Ca3Pd7C2 (R-3m); DFT (r2SCAN); net magnetic moment μ 0.00 Bohr magnetons per atom
CdPo (F-43m); r2SCAN+rVV10; net magnetic moment μ 0.00 Bohr magnetons per atom